Calculated properties

a dangling bond of N3≡Ga• type near the SiO₂ interface with both polar faces of Al₀.₂₅Ga₀.₇₅N (0.6 Å into the Al0.25Ga0.75N from interface 1, the metal face, (0001), of Al0.25Ga0.75N against SiO2, total charge 0, reaction: among the atoms of Ga• + HCl, a step that breaks Ga-Cl, Ga-H, Ga-O and Cl-H and forms Al-Cl and O-H) was studied in r2SCAN (remark: one path at one site in one model; may include a change elsewhere in the stack; not checked against measurements), where its reaction energy (final less initial state) equals -0.93 eV.
Within r2SCAN, oxygen vacancy (V_O) in the vicinity of the Si₄O₅N₂/Si(001) interface (4.7 Å into the amorphous Si4O5N2 from interface 1, total charge 0, reaction: among the atoms of Si-Si + HF, a step that breaks F-H and forms Si-H and Si-F) (remark: one path at one site in one model; the start is hardly a minimum; may include a change elsewhere in the stack; the reactants have a lower arrangement; the products have a lower arrangement; not checked against measurements) is found to have a reaction energy (final less initial state) of -4.06 eV.
Within HSE06, a dangling bond on an As atom bonded to two Ga atoms and one In atom close to the In₀.₅Ga₀.₅As(110)/Al₂O₃ interface (1.0 Å into the In0.5Ga0.5As from interface 1, the upper (110) face of In0.5Ga0.5As against Al2O3, total charge 0, reaction: As• + H2O → As-OH + H) (remark: one path at one site in one model; the released atom ends up bonded, not free; an end point may not be fully relaxed; the path dips below its start; not checked against measurements) is found to have a reaction energy (final less initial state) of 1.19 eV.